r2SCAN predicts that AlAu₂InO₄ (P3̄m1) has a density of 9.68 g/cm³, an energy above competing phases of 122 meV/atom and a cohesive energy of 4.55 eV/atom.
LDA gives Ga₂ScZn(110) (P4/mmm) a surface energy of 1.7 J/m².
r2SCAN gives BaLa₂S₅Zn(112) (I4/mcm) a surface energy of 0.6 J/m².
r2SCAN predicts that CaO₆RuSrY(113̄) (Pc) has a surface energy of 1.3 J/m².
r2SCAN+rVV10 gives MgSSeZn (P3m1) a bulk modulus of 64 GPa.
r2SCAN gives GaO₄Ta (Pnc2) a magnetic moment of 0.0 μB per atom.
HSE06 predicts that F₉K₂Nb₃ (C2/m) has a calculated least direct gap of 2.23 eV.
r2SCAN predicts that Al₁₁NbO₂₄Se₂Sr₈ (P4̄) has a density of 3.35 g/cm³, an energy above competing phases of 56 meV/atom and a cohesive energy of 6.06 eV/atom.